Simulation summary

Crystal  Space group  System  Theory  Remark  Result
Co3Sn2  R-3m, rhombohedral  +1.5% isotropic strain within the (0001) plane  r2SCAN meta-GGA  -  average DOS within approximately ±0.2 eV of the Fermi level 0.662 states/eV per atom; DOS spin polarization near E_F -44.48 %; largest local magnetic moment (spin contribution) 1.478 μ_B
Hf3SnO8  P-4m2, tetragonal  -  WC  doubtful: it includes the strain energy of another functional's geometry  ΔH_f -3.04 eV/atom
HfZrO4  Pc, monoclinic  -2.4% strain along [001], no Poisson relaxation  DFT (PBEsol)  -  mean nearest-neighbour (NN) spacing 2.055 Å; shortest center-to-vertex distance in the O coordination polyhedron 2.026 Å; longest O–X distance (X = first-shell neighbor) 2.226 Å
Hf2CoP2  P6_3/mmc, hexagonal  -  DFT (PBE)  -  net magnetic moment μ 0.06 μ_B/atom
Cd3MgZn2O6  P31m, trigonal  -  r2SCAN+D3(BJ)-ATM  -  ΔH_f -1.57 eV/atom
InGaSb2  P3m1, trigonal  -  PET-OMat-S+D3(BJ) (machine-learned potential)  -  atomic volume 32.0 Å^3/atom
SnBi2Se4  -  sheet  DFT (PBE)  doubtful  VBM depth below vacuum 4.68 eV
CdZnO2  P3m1, trigonal  at the lattice parameters of MgZnO2  DFT (PBEsol)  -  theoretical band-gap energy 0.00 eV
Ga4TeSe3  P3m1, trigonal  +2.4% strain along [11-20], no Poisson relaxation  PBE+rVV10L  doubtful: the gap is so narrow that the bands may be inverted  m_h* (harmonic average over directions) 0.101 m_e
Ga6AlN7  C2/m, monoclinic  +0.5% isotropic strain within the (100) plane  DFT (PBE)  -  average electron effective mass 0.24 m_e
FeCoPtNi  Pmmm, orthorhombic  sheared by +1.5% between the [010] and [100] axes  DFT (PBEsol)  -  mean nearest-neighbour (NN) spacing 2.529 Å; shortest center-to-vertex distance in the Pt coordination polyhedron 2.529 Å; longest Pt–X distance (X = first-shell neighbor) 2.586 Å
Tl2Pb2CuO6  I4/mmm, tetragonal  -  SevenNet-l3i5 (machine-learned potential)  -  softest optical mode frequency at q = 0 (negative if unstable) -93.58 1/cm